DFT results

r2SCAN+rVV10+SOC gives a free-standing 2D crystal of CrSCl (bilayer, 180° twist, Cl on top of Cr) (remark: doubtful) an electron affinity of 5.65 eV.

rev-vdW-DF2 predicts that a free-standing 2D crystal of PbAt$_{2}$ (2L, θ = 0°, At aligned over a deeper At atom) has an electron affinity of 4.16 eV.

HSE06+D3 predicts that a sheet of BSe (two layers, turned 180°, Se over Se) has an electron affinity of 2.71 eV.